First-principles data

Calculations on the (001) surface of Ru-Al compound Ru2Al3 (I4/mmm) (7.2 Å film) with PET-MAD-S 1.6 (machine-learned potential) yield a surface energy of 1.48 J/m2. With DFT (PBE), we obtain for ordered Hf0.5Zr0.5N(110) surface (P4/mmm) (6.8 Å film) (remark: doubtful: it includes the strain energy of another functional's geometry) a surface energy of 1.44 J/m2. Calculations on KO4Br(001) surface (I41/a) (13.0 Å film) with SevenNet-l3i5 (machine-learned potential) yield a surface energy of 0.11 J/m2. With DFT-LDA, we obtain for the (001) surface of MoCr2Si6 (C222) (6.4 Å film) (remark: doubtful: it includes the strain energy of another functional's geometry) a surface energy of 2.33 J/m2. With DFT-LDA, we obtain for ordered W0.5Mo0.5(010) surface (Cmmm) (8.9 Å film) (remark: doubtful: it includes the strain energy of another functional's geometry) a surface energy of 3.60 J/m2. Calculations on B11 AgTi(100) surface (P4/nmm) (4.3 Å film) with PET-OMAD-S (machine-learned potential) yield a surface energy of 1.86 J/m2. Calculations on the (110) surface of Co-Pt-Au-Cu compound CoPtAuCu (Pmm2) (4.4 Å film) with DFT (PBEsol) (remark: doubtful: it includes the strain energy of another functional's geometry) yield a surface energy of 1.95 J/m2. With WC, we obtain for the (110) surface of Zr-Os-Cu compound Zr2OsCu (P4/mmm) (9.2 Å film) (remark: doubtful: it includes the strain energy of another functional's geometry) a surface energy of 1.83 J/m2. With PBE+D3(BJ), we obtain for the (001) surface of LaLuO3 (lanthanum lutetium oxide) (Pnma) (8.7 Å film) (remark: doubtful: it includes the strain energy of another functional's geometry) a surface energy of 1.53 J/m2. With DFT (PBEsol), we obtain for ordered InAs0.5Sb0.5(11-20) surface (P3m1) (4.4 Å film) a surface energy of 0.37 J/m2. Calculations on MgSiO3 perovskite(001) surface (9.5 Å film) with rigid-ion Morse (force field) yield a surface energy of 1.93 J/m2. With DFT-LDA, we obtain for the (001) surface of HfZr2N3 (hafnium zirconium nitride) (I4/mmm) (20.6 Å film) (remark: doubtful: it includes the strain energy of another functional's geometry) a surface energy of 1.97 J/m2. With DFT (PBE), we obtain for bct In(110) surface (17.1 Å film) a surface energy of 0.34 J/m2. Experiment gives In (I4/mmm) a mean surface energy of 0.674 J/m² (high temperature, near melting point). Calculations on the (001) surface of Ti-Mo compound TiMo (P21/m) (10.1 Å film) with DFT (PBE) yield a surface energy of 2.22 J/m2. Calculations on the (010) surface of NiSi (nickel silicide) (Pmmn) (9.8 Å film) with DFT-LDA (remark: doubtful: it includes the strain energy of another functional's geometry) yield a surface energy of 2.21 J/m2. Calculations on Ga3AsSb2(11-20) surface (P3m1) (4.2 Å film) with PBE+D3 (remark: doubtful: it includes the strain energy of another functional's geometry) yield a surface energy of 0.51 J/m2. With PW91, we obtain for the (100) surface of PbSi2C3 (Imm2) (9.8 Å film) (remark: doubtful: it includes the strain energy of another functional's geometry) a surface energy of 2.08 J/m2. Calculations on the (001) surface of Hf2NbN3 (hafnium niobium nitride) (Immm) (14.2 Å film) with revPBE (remark: doubtful: it includes the strain energy of another functional's geometry) yield a surface energy of 2.55 J/m2. Calculations on the (11-20) surface of ZnGaPS (R3m) (5.7 Å film) with DFT (PBEsol) yield a surface energy of 0.74 J/m2. Calculations on the (100) surface of TaAs (tantalum arsenide) (I41md) (6.9 Å film) with r2SCAN meta-GGA yield a surface energy of 2.33 J/m2. Calculations on Nb3Ti2CN4(010) surface (Immm) (8.6 Å film) with SevenNet-0 (machine-learned potential) yield a surface energy of 1.12 J/m2. Calculations on Ge5Si2C(11-20) surface (P3m1) (5.6 Å film) with DFT (PBEsol) (remark: doubtful: the cells may differ in a second way, such as a distortion that only some of them made, so their differences needn't come from the stated change) yield a surface energy of 0.59 J/m2. With MACE-MPA-0 (machine-learned potential), we obtain for the (010) surface of Al2O3 (aluminum oxide) (Pbcn) (7.2 Å film) a surface energy of 1.92 J/m2. In the lab, Al2O3 (phase not stated) shows a mean surface energy of 0.905 J/m² (face). Calculations on alpha-InCuSe2(110) surface (4.1 Å film) with DFT (PBEsol) yield a surface energy of 0.36 J/m2. With PET-OMat-S (machine-learned potential), we obtain for zinc-blende ZnSe(110) surface (18.3 Å film) a surface energy of 0.30 J/m2. Experimentally, it has a surface energy of 0.6 J/m² ((110) face, fracture energy, fracture experiments). Calculations on the (11-20) surface of Li-Ag-Pb-Bi compound Li4Ag2PbBi (R3m) (4.7 Å film) with DFT (PBEsol) yield a surface energy of 0.60 J/m2. Calculations on the (10-10) surface of L11 PtCu (R-3m) (6.3 Å film) with r2SCAN meta-GGA (remark: doubtful: it includes the strain energy of another functional's geometry) yield a surface energy of 2.00 J/m2. With DFT (PBEsol), we obtain for the (11-20) surface of Ca2N (calcium nitride) (R-3m) (5.3 Å film) a surface energy of 0.95 J/m2. With MACE-MPA-0 (machine-learned potential), we obtain for the (10-10) surface of MoAl5 (P6322) (12.7 Å film) a surface energy of 1.94 J/m2. With DFT (PBE), we obtain for the (110) surface of Co-Ni-Al compound CoNiAl2 (P4/mmm) (8.0 Å film) (remark: doubtful: it includes the strain energy of another functional's geometry) a surface energy of 1.75 J/m2. With r2SCAN meta-GGA, we obtain for the (010) surface of Co-Ni-Cu-Al compound CoNiCuAl3 (Amm2) (6.1 Å film) a surface energy of 1.65 J/m2. Calculations on the (100) surface of CuMgS2 (C2/m) (6.7 Å film) with RPBE (remark: doubtful: it includes the strain energy of another functional's geometry) yield a surface energy of 0.32 J/m2.